cubic intermetallic YMgPdCu (#216) by DFT (r2SCAN) -> number of electrons in occupied 4d states per Y atom 2.4, barycentre of the filled part of the Y 4d band referenced to the Fermi energy -2.27 eV, number of electrons in occupied 4d states per Pd atom 9.4, barycentre of the filled part of the Pd 4d band referenced to the Fermi energy -3.24 eV, number of electrons in occupied 3d states per Cu atom 9.8, barycentre of the filled part of the Cu 3d band referenced to the Fermi energy -3.05 eV